| crystal | space group | system | theory | remark | result |
|---|---|---|---|---|---|
| cementite-type Pd3P | - | relaxed using the r2SCAN functional, c the shortest axis and b the longest | LAK | - | ρ₀λ product along a (constant mean free path approximation) 16.5 ×10⁻¹⁶ Ω m²; ρ₀λ product along b (constant mean free path approximation) 20.2 ×10⁻¹⁶ Ω m²; ρλ along the c axis at constant λ 17.2 ×10⁻¹⁶ Ω m²; ρ×λ figure of merit (constant mean free path, from the isotropic average of the conductivity tensor) 17.8 ×10⁻¹⁶ Ω m² |
| LaIrIn5 | P4/mmm | relaxed using the r2SCAN functional | LAK | - | ρ₀λ product along a (constant mean free path approximation) 16.6 ×10⁻¹⁶ Ω m²; ρλ along the c axis at constant λ 26.2 ×10⁻¹⁶ Ω m²; ρ×λ figure of merit (constant mean free path, from the isotropic average of the conductivity tensor) 18.9 ×10⁻¹⁶ Ω m² |
| BaNb7O9 | P4/mmm | relaxed using the r2SCAN functional | PBEsol | - | ρ₀λ product along a (constant mean free path approximation) 17.3 ×10⁻¹⁶ Ω m²; ρλ along the c axis at constant λ 56.9 ×10⁻¹⁶ Ω m²; ρ×λ figure of merit (constant mean free path, from the isotropic average of the conductivity tensor) 22.6 ×10⁻¹⁶ Ω m² |
| hexagonal ZrP | - | relaxed using the r2SCAN functional | HSE06 | - | ρ₀λ product along a (constant mean free path approximation) 22.8 ×10⁻¹⁶ Ω m²; ρλ along the c axis at constant λ 37.0 ×10⁻¹⁶ Ω m²; ρ×λ figure of merit (constant mean free path, from the isotropic average of the conductivity tensor) 26.1 ×10⁻¹⁶ Ω m² |
| Ta2Be17 | R-3m | relaxed using the r2SCAN functional | r2SCAN | - | ρ₀λ product along a (constant mean free path approximation) 16.2 ×10⁻¹⁶ Ω m²; ρλ along the c axis at constant λ 14.3 ×10⁻¹⁶ Ω m²; ρ×λ figure of merit (constant mean free path, from the isotropic average of the conductivity tensor) 15.5 ×10⁻¹⁶ Ω m² |
| YPt2In | P63/mmc | relaxed using the r2SCAN functional | HSE06 | - | ρ₀λ product along a (constant mean free path approximation) 11.7 ×10⁻¹⁶ Ω m²; ρλ along the c axis at constant λ 17.3 ×10⁻¹⁶ Ω m²; ρ×λ figure of merit (constant mean free path, from the isotropic average of the conductivity tensor) 13.2 ×10⁻¹⁶ Ω m² |
| La2Rh3Si5 | Ibam | relaxed using the r2SCAN functional, c the shortest axis and b the longest | r2SCAN | - | ρ₀λ product along a (constant mean free path approximation) 35.6 ×10⁻¹⁶ Ω m²; ρ₀λ product along b (constant mean free path approximation) 25.2 ×10⁻¹⁶ Ω m²; ρλ along the c axis at constant λ 19.2 ×10⁻¹⁶ Ω m²; ρ×λ figure of merit (constant mean free path, from the isotropic average of the conductivity tensor) 25.0 ×10⁻¹⁶ Ω m² |
| LuCd2 | P6/mmm | relaxed using the r2SCAN functional | HSE06 | the lattice has imaginary phonons at 295 K in one or more functionals | ρ₀λ product along a (constant mean free path approximation) 13.1 ×10⁻¹⁶ Ω m²; ρλ along the c axis at constant λ 7.72 ×10⁻¹⁶ Ω m²; ρ×λ figure of merit (constant mean free path, from the isotropic average of the conductivity tensor) 10.6 ×10⁻¹⁶ Ω m² |
| Cs5Hg19 | I4/m | relaxed using the r2SCAN functional | LAK | - | ρ₀λ product along a (constant mean free path approximation) 37.3 ×10⁻¹⁶ Ω m²; ρλ along the c axis at constant λ 66.0 ×10⁻¹⁶ Ω m²; ρ×λ figure of merit (constant mean free path, from the isotropic average of the conductivity tensor) 43.6 ×10⁻¹⁶ Ω m² |
| tetragonal Al3Zr | - | D0₂₃ structure | r2SCAN | not checked against measurements | ρ₀λ product along a (constant mean free path approximation) 16.3 ×10⁻¹⁶ Ω m²; ρλ along the c axis at constant λ 30.3 ×10⁻¹⁶ Ω m²; direction-averaged ρ₀λ product (constant mean free path approximation) 19.2 ×10⁻¹⁶ Ω m² |
| V2B3 | Cmcm | - | r2SCAN | not checked against measurements | ρ₀λ product along a (constant mean free path approximation) 10.3 ×10⁻¹⁶ Ω m²; ρ₀λ product along b (constant mean free path approximation) 13.0 ×10⁻¹⁶ Ω m²; ρλ along the c axis at constant λ 8.15 ×10⁻¹⁶ Ω m²; direction-averaged ρ₀λ product (constant mean free path approximation) 10.1 ×10⁻¹⁶ Ω m² |
| Sc3NiSi3 | C2/m | r2SCAN-relaxed structure, b < a < c | HSE06 | - | ρ×λ figure of merit (constant mean free path, from the isotropic average of the conductivity tensor) 24.9 ×10⁻¹⁶ Ω m² |
| Rh3P2 | P-4m2 | relaxed using the r2SCAN functional | PBEsol | the lattice has imaginary phonons at 295 K in one or more functionals | ρ₀λ product along a (constant mean free path approximation) 16.3 ×10⁻¹⁶ Ω m²; ρλ along the c axis at constant λ 13.2 ×10⁻¹⁶ Ω m²; ρ×λ figure of merit (constant mean free path, from the isotropic average of the conductivity tensor) 15.1 ×10⁻¹⁶ Ω m² |
| SrHgPb | P63mc | relaxed using the r2SCAN functional | PBEsol | - | ρ₀λ product along a (constant mean free path approximation) 50.9 ×10⁻¹⁶ Ω m²; ρλ along the c axis at constant λ 57.8 ×10⁻¹⁶ Ω m²; ρ×λ figure of merit (constant mean free path, from the isotropic average of the conductivity tensor) 53.0 ×10⁻¹⁶ Ω m² |
| V2CAs | P63/mmc | r2SCAN structure | r2SCAN | - | ρ₀λ product along a (constant mean free path approximation) 13.6 ×10⁻¹⁶ Ω m²; ρλ along the c axis at constant λ 8.75 ×10⁻¹⁶ Ω m²; ρ×λ figure of merit (constant mean free path, from the isotropic average of the conductivity tensor) 11.5 ×10⁻¹⁶ Ω m² |
| rock-salt HfC | Fm-3m | r2SCAN structure | LAK | - | ρ₀λ product (constant mean free path approximation) 28.2 ×10⁻¹⁶ Ω m² |